First-principles data

At the r²SCAN level, Al1 As2 Ga4 In1 P4 (#8) (remark: doubtful: it includes the strain energy of another functional's geometry) shows a mixing enthalpy with respect to Imm2 InGa2P2As and Imm2 AlGa2P2As of 3.669 meV atom⁻¹.